First-principles data

compound	symmetry	functional	net magnetic moment [μB per atom]
Ca3La2Ge3	P63/mcm	PBE	0.00
Na2CuAlAs2	Ibam	r2SCAN	0.00
YbPdIn2	Cmcm	r2SCAN	0.00
In2TiS2	P-3m1	r2SCAN+rVV10	0.00